Within r2SCAN+SOC, VTaMo$_2$C$_2$ (Cm) is found to have a ΔE$_f$ of -0.31 eV atom⁻¹.
Within PBEsol, IrTl$_4$O$_4$ (C2/m) (remark: doubtful: two programs disagree under PBEsol) is found to have a density of electronic states g(E) within roughly 0.2 eV on either side of the Fermi level of 0.492 states/eV per atom.